Computed values

Formula  Case  Method  Remark  Result
isolated neutral Be–Zr atom pair  zero of energy at infinitely separated atoms, lowest electronic state obtained  scalar-relativistic LDA  not checked against measurements  E_int at R = 0.1 Å 10957.0 eV; E_int at R = 0.125 Å 7558.5 eV; E_int at R = 0.15 Å 5459.9 eV; E_int at R = 0.2 Å 3169.1 eV; E_int at R = 0.25 Å 2050.6 eV; E_int at R = 0.3 Å 1411.3 eV
isolated neutral Ge–Cd atom pair  zero of energy at infinitely separated atoms, lowest electronic state obtained  scalar-relativistic CCSD(T)  not checked against measurements  E_int at R = 0.7 Å 719.2 eV; E_int at R = 0.8 Å 444.9 eV; E_int at R = 0.9 Å 281.6 eV; E_int at R = 1 Å 175.6 eV; E_int at R = 1.1 Å 109.3 eV; E_int at R = 1.2 Å 68.75 eV
isolated neutral Sn–Sn atom pair  zero of energy at infinitely separated atoms, lowest electronic state obtained  scalar-relativistic r2SCAN  not checked against measurements  E_int at R = 0.8 Å 708.5 eV; E_int at R = 0.9 Å 452.7 eV; E_int at R = 1 Å 287.8 eV; E_int at R = 1.1 Å 182.3 eV; E_int at R = 1.2 Å 115.9 eV; E_int at R = 1.3 Å 74.34 eV
isolated neutral Rh–Cs atom pair  zero of energy at infinitely separated atoms, lowest electronic state obtained  scalar-relativistic ωB97M-V  not checked against measurements  E_int at R = 0.8 Å 681.9 eV; E_int at R = 0.9 Å 434.1 eV; E_int at R = 1 Å 274.4 eV; E_int at R = 1.1 Å 172.4 eV; E_int at R = 1.2 Å 108.2 eV; E_int at R = 1.3 Å 67.78 eV
isolated neutral Xe–Cs atom pair  zero of energy at infinitely separated atoms, lowest electronic state obtained  scalar-relativistic PBE0  not checked against measurements  E_int at R = 2.4 Å 5.242 eV; E_int at R = 2.6 Å 2.902 eV; E_int at R = 2.8 Å 1.592 eV; E_int at R = 3 Å 0.867 eV; E_int at R = 3.25 Å 0.407 eV; E_int at R = 3.5 Å 0.195 eV
isolated neutral P–Nb atom pair  zero of energy at infinitely separated atoms, lowest electronic state obtained  scalar-relativistic LDA  not checked against measurements  E_int at R = 0.5 Å 1165.4 eV; E_int at R = 0.6 Å 659.8 eV; E_int at R = 0.7 Å 405.8 eV; E_int at R = 0.8 Å 260.5 eV; E_int at R = 0.9 Å 167.7 eV; E_int at R = 1 Å 106.7 eV
isolated neutral He–Zn atom pair  zero of energy at infinitely separated atoms, lowest electronic state obtained  scalar-relativistic CCSD(T)  not checked against measurements  E_int at R = 0.25 Å 791.3 eV; E_int at R = 0.3 Å 511.2 eV; E_int at R = 0.35 Å 345.7 eV; E_int at R = 0.4 Å 243.7 eV; E_int at R = 0.45 Å 178.1 eV; E_int at R = 0.5 Å 134.0 eV
an isolated pair of neutral S and Kr atoms  lowest electronic state found, relative to the separate atoms  scalar-relativistic MP2  not checked against measurements  E_int at R = 1.5 Å 13.83 eV; E_int at R = 1.6 Å 8.915 eV; E_int at R = 1.8 Å 3.805 eV; E_int at R = 2 Å 1.872 eV; E_int at R = 2.2 Å 1.272 eV; E_int at R = 2.4 Å 1.143 eV